Task: estimate the DFT-PBE result for CsH₂SbO₄ (P2₁).
Answer: shortest distance from Sb to its first shell of neighbours 1.880 Å and longest distance from Sb to its first shell of neighbours 1.945 Å

Task: estimate the PBE+D3(BJ) result for antimony(III) sulfide (Sb₂S₃) (C2/m).
Answer: shortest distance from Sb to its first shell of neighbours 2.487 Å and longest distance from Sb to its first shell of neighbours 2.847 Å

Task: estimate the DFT-PBE result for ScSb₃Se₃Te₃ (Cm).
Answer: shortest distance from Sb to its first shell of neighbours 2.724 Å and longest distance from Sb to its first shell of neighbours 3.947 Å

Q: What does DFT-r2SCAN give for Ge₂Sb₂Se₂Te₃ (Cm)?
A: The shortest distance from Sb to its first shell of neighbours is 2.709 Å and the longest distance from Sb to its first shell of neighbours is 3.314 Å.